Calculated properties

Sr2MgRh4Bi3 (P-4m2, No. 115)
functional: r2SCAN
ρ × λ (worst axis): 28.6 ×10⁻¹⁶ Ω m²

CsCuZrSeS2 (Cmcm, No. 63)
functional: r2SCAN+rVV10
centroid of the occupied Se 4p PDOS (E_VBM = 0): -3.36 eV
number of electrons in occupied 3p states per S atom: 4.9
centroid of the occupied S 3p PDOS (E_VBM = 0): -3.41 eV

ZnGeTeO6 (P312, No. 149)
functional: r2SCAN
electron density-of-states effective mass: 0.29 m_e
Nc at 300 K: 3.9e+18 cm⁻³
E_CB2 − E_CB1: 3.75 eV
hole effective mass mp*: 3.8 m_e
density of states effective mass of holes: 13 m_e
effective valence band density of states (300 K): 1.1e+21 cm⁻³

BaMo(BO3)2 (P-1, No. 2)
functional: r2SCAN+U
C44: 25.2 GPa
C55: 28.9 GPa
C66: 64.4 GPa
C14: -13.6 GPa
C15: 18.4 GPa
C16: -9.1 GPa

Ag5CuF8 (I-4)
functional: r2SCAN
distance to the convex hull: 23 meV per atom
cohesive energy Ec: 3.14 eV/atom
mass per unit volume: 6.85 g/cm^3

DyAs (dysprosium monoarsenide) (Fm-3m, No. 225)
functional: r2SCAN
Dy-5d N(EF) per eV per Dy atom: 0.085
As-4s N(EF) per eV per As atom: 0.00
As-4p N(EF) per eV per As atom: 0.077

RbSiHSe3 (C2/m, No. 12)
functional: r2SCAN+rVV10
centroid of the occupied Se 4p PDOS (E_VBM = 0): -2.32 eV

BaPbBr4 (P4/mmm, No. 123)
functional: r2SCAN+rVV10
volume per atom: 35.0 Å^3/atom